r2SCAN+rVV10 predicts that PbMgCd4O2(OH)6F4 [Pm] has a modulus of rigidity of 33 GPa and a Young modulus of 88 GPa. r2SCAN+rVV10 gives Y2PtSe5 [#55] a magnetic moment per atom of 0.00 Bohr magnetons per atom. r2SCAN+U+rVV10 gives Hg2MnF6 [P2/c] a maximum magnetic moment on an individual atom of 4.24 Bohr magnetons, a net magnetization of 0.00 T and a lowest energy among non-FM spin configurations, referenced to FM of -2 meV per magnetic atom. DFT-r2SCAN gives SrLaFeRuO6 [#4] a compression modulus of 177 GPa.